First-principles data

BaTiO₃-based perovskite alloy with 2 La on the Ba sublattice and 2 Ga on the Ti sublattice per 8 formula units, one special quasirandom structure, stress-free by HSE06 on r²SCAN+rVV10 geometries (remark: not checked against measurements) => ΔE vs. 0.75 BaTiO₃ (perovskite) + 0.25 LaGaO₃ (perovskite) 30.3 meV per formula unit